Computed values

GeSi3 [P3m1, trigonal], at 8 GPa by r2SCAN meta-GGA → dilatation ΔV/V -7.213 %
AuCuCoSn [P3m1, trigonal], at 5 GPa by r2SCAN meta-GGA → dilatation ΔV/V -3.932 %
MgZnS2 [P3m1], at 4 GPa by r2SCAN meta-GGA → dilatation ΔV/V -5.082 %
MgZnSe2 [P-4m2, tetragonal], at 6 GPa by r2SCAN meta-GGA → dilatation ΔV/V -8.253 %
NiCuIn4 [P4/mmm, tetragonal], at 3 GPa by r2SCAN meta-GGA → dilatation ΔV/V -3.279 %
rutile-type zirconia, at 4 GPa by r2SCAN meta-GGA → dilatation ΔV/V -1.817 %
C6N6O3 [P63/m], at 4 GPa by r2SCAN+D3(BJ) (remark: doubtful) → dilatation ΔV/V -15.69 %
AgAlTe2 [I-42d], at 8 GPa by r2SCAN meta-GGA → dilatation ΔV/V -11.73 %
RbMg4Sb3 [P4/mmm, tetragonal], at 2 GPa by HSE06 hybrid DFT → dilatation ΔV/V -7.293 %
In2AlN3 [P-3m1, trigonal], at 6 GPa by r2SCAN meta-GGA → dilatation ΔV/V -2.660 %
GeSiC [P3m1, trigonal], at 1.5 GPa by r2SCAN meta-GGA → dilatation ΔV/V -1.164 %
SnGe2C [R3m, rhombohedral], at 2 GPa by r2SCAN meta-GGA → dilatation ΔV/V -2.056 %
InGa3P2As2 [P3m1], at 4 GPa by HSE06 hybrid DFT → dilatation ΔV/V -4.747 %
GaAlP2 [P-4m2, tetragonal], at 6 GPa by r2SCAN meta-GGA → dilatation ΔV/V -5.751 %
8H-SiC [P63mc], at 7.5 GPa by r2SCAN meta-GGA → dilatation ΔV/V -3.060 %
P (phosphorus) [R-3m, rhombohedral], at 4 GPa by HSE06+D3 → dilatation ΔV/V -29.42 %
HfAg2 [P4/nmm], at 5 GPa by r2SCAN meta-GGA → dilatation ΔV/V -4.067 %
InAlN2 [R-3m, rhombohedral], at 10 GPa by r2SCAN meta-GGA → dilatation ΔV/V -3.996 %
Rh2Cu3 [I4/mmm, tetragonal], at 16 GPa by r2SCAN meta-GGA → dilatation ΔV/V -6.726 %
ZnSiN2 (zinc silicon nitride) [R3m, rhombohedral], at 2.5 GPa by r2SCAN meta-GGA → dilatation ΔV/V -1.297 %
In2O3 (indium oxide) [P63/mmc, hexagonal], at 2 GPa by HSE06 hybrid DFT → dilatation ΔV/V -1.172 %
Mg2CdO3 [P-3m1, trigonal], at 4 GPa by r2SCAN meta-GGA → dilatation ΔV/V -2.351 %
rhombohedral bismuth telluride [R-3m, rhombohedral], at 1.5 GPa by r2SCAN+D3(BJ) → dilatation ΔV/V -4.307 %
CuAlSn2O6 [R3, rhombohedral], at 4 GPa by r2SCAN meta-GGA → dilatation ΔV/V -2.135 %
Ti3TaIn2 [P4/mmm, tetragonal], at 2.5 GPa by r2SCAN meta-GGA → dilatation ΔV/V -2.030 %
CsK2Cu3As2 [R-3m, rhombohedral], at 4 GPa by r2SCAN meta-GGA → dilatation ΔV/V -10.76 %
LaYO3 (lanthanum yttrium oxide) [P-3m1, trigonal], at 7.5 GPa by r2SCAN meta-GGA → dilatation ΔV/V -5.096 %
RuO4 (ruthenium tetroxide) [I-42m, tetragonal], at 1.5 GPa by HSE06+D3 → dilatation ΔV/V -10.86 %
Be2SSe [I-42d, tetragonal], at 4 GPa by r2SCAN meta-GGA → dilatation ΔV/V -4.107 %
Hf2ZrSe4Te2 [P3m1], at 2 GPa by r2SCAN+rVV10 → dilatation ΔV/V -5.478 %
3R-Lu2CCl2, at 3 GPa by r2SCAN+D3(BJ) → dilatation ΔV/V -5.701 %
Na2MgSnSe4 [I-4, tetragonal], at 1 GPa by r2SCAN meta-GGA → dilatation ΔV/V -5.428 %